Computed values

| crystal | case | method | remark | result |
|---|---|---|---|---|
| the reaction MoCp(CO)2(NO)* → MoCp(CO)2* + NO* on Mo(110) precovered with 1.1 (Cp) per nm² | 1.75 nm² cell | harmonic transition-state theory on optB88-vdW//rev-vdW-DF2 | the same calculation in rev-vdW-DF2 missed its lab check on clean surfaces' barriers; only an estimate, as no saddle converged; may be too fast, as any rise to the separated fragments isn't counted | log10 of the reactive sticking probability at 300 °C, assuming no blocking by the layer 0.0 |
| the reaction CH3OH* → CH2OH* + H* on Ru(10-15) precovered with 1.8 PhEt per nm² | 1.69 nm² cell, PhEt: ethylbenzene | harmonic transition-state theory on rev-vdW-DF2 | this method missed its lab check on clean surfaces' barriers; any barrier to entering the layer is left out | log10 of the reactive sticking probability at 300 °C, assuming no blocking by the layer -1.7 |
| the reaction Rh(acac)(cod)* → Rh(cyclo[CH2CH2CHCHCH2CHCHCH])(acac)* + H* on Rh(111) precovered with 10.2 H per nm² | 1.57 nm² cell, acac: acetylacetonate, cod: 1,5-cyclooctadiene | harmonic transition-state theory on RPBE//rev-vdW-DF2 | any barrier to entering the layer is left out; may be too fast, as any rise to the separated fragments isn't counted | log10 of the reactive sticking probability at 300 °C, assuming no blocking by the layer -25.4 |
| the reaction NH3* → NH2* + H* on Ir(111) precovered with 1.9 (MeCp) per nm² | 1.61 nm² cell | harmonic transition-state theory on rev-vdW-DF2 | this method missed its lab check on clean surfaces' barriers; any barrier to entering the layer is left out | log10 of the reactive sticking probability at 300 °C, assuming no blocking by the layer -3.9 |
| reaction Al(CH3CH(CH2)CH3)3* → Al(CH3CH(CH2)CH3)2* + CH3CH(CH2)CH3* on Al-terminated θ-CuAl2(001) precovered with 2.7 CH3CH(CH2)CH3 per nm² | surface cell area 1.83 nm² | harmonic transition-state theory on rev-vdW-DF2 | this method missed its lab check on clean surfaces' barriers; the layer rearranges into a higher form than its reference, and a lower one may exist; the search may have missed a lower arrangement of the layer; no saddle, as the path falls straight to the products; may be too fast, as any rise to the separated fragments isn't counted | log10 of the reactive sticking probability at 300 °C, assuming no blocking by the layer -0.1 |
| decomposition of chemisorbed or physisorbed AlH2I to surface-bound AlH2 and I on Al/Ir-terminated IrAl(110) | - | harmonic transition-state theory on RPBE//rev-vdW-DF2 | the barrier may be far too high, as the path may not begin at the reactant's lowest pose; the saddle is mainly another motion than the bond's breaking | log₁₀ of the surface reaction probability per collision from the gas phase at 300 °C 0.0 |
| elementary step SiH4* → SiH3* + H* on the Si termination of tetragonal MoSi2(112) at 12.1 nm⁻² O precoverage | surface cell area 1.24 nm² | harmonic transition-state theory on RPBE//rev-vdW-DF2 | the layer has a lower arrangement that the search missed; the barrier may be too high, as the path starts above the reactants' lowest state; the surface itself rearranges; the layer rearranges into a higher form than its reference, and a lower one may exist; may include a further rebuilding of the surface | log10 of the reactive sticking probability at 300 °C, assuming no blocking by the layer -12.5 |
| reaction Co(acac)2* → Co(CH3C(O)CHC(CH2)O)(acac)* + H* on Al/Co-terminated CoAl(110) | acac: acetylacetonate | harmonic transition-state theory on RPBE//rev-vdW-DF2 | - | log₁₀ of the surface reaction probability per collision from the gas phase at 300 °C -14.5 |